According to DFT (PBEsol), FeGe2 (C2/m) has a polycrystalline longitudinal elastic wave velocity vl of 5.633 km s⁻¹, a transverse wave speed cT in a polycrystalline solid of 3.219 km s⁻¹ and a θD from elastic constants of 443.3 K.
At the SevenNet-l3i5 (machine-learned potential) level, Sr2ScNbO6 (Fm-3m) shows a polycrystalline longitudinal elastic wave velocity vl of 7.294 km s⁻¹, a transverse wave speed cT in a polycrystalline solid of 4.120 km s⁻¹ and a θD from elastic constants of 569.7 K.
According to rigid-ion Morse (force field), Sc2Sn2O7 (Fd-3m) has a polycrystalline longitudinal elastic wave velocity vl of 7.234 km s⁻¹, a transverse wave speed cT in a polycrystalline solid of 4.195 km s⁻¹ and a θD from elastic constants of 602.5 K.
At the SevenNet-l3i5 (machine-learned potential) level, Ru3Ge (No. 221) shows a polycrystalline longitudinal elastic wave velocity vl of 5.480 km s⁻¹, a transverse wave speed cT in a polycrystalline solid of 1.645 km s⁻¹ and a θD from elastic constants of 230.2 K.